Simulation summary

Within r²SCAN, AuPdNb (I4mm) is found to have a Vzz(Au) of -2.86 ×10²¹ V/m², an asymmetry parameter η of the Au EFG tensor of 0.00, a magnitude of the Au quadrupole coupling constant of 37.8 MHz and a highest ν_NQR(Au) of 18.9 MHz.
Within r²SCAN, CmNi2Pt3 (P6/mmm) is found to have a Vzz(Pt) of -23.9 ×10²¹ V/m² and an asymmetry parameter η of the Pt EFG tensor of 0.35.
Within r2SCAN+rVV10, AuK2P (Cmcm) is found to have a Vzz(Au) of -57.4 ×10²¹ V/m² and an asymmetry parameter η of the Au EFG tensor of 0.14.
IrRuBiBa3O9 (Cc) was studied in r²SCAN, where its Vzz(Ir) equals 39.5 ×10²¹ V/m², its asymmetry parameter η of the Ir EFG tensor equals 0.22, its magnitude of the Ir quadrupole coupling constant equals 779 MHz and its highest ν_NQR(Ir) equals 393 MHz.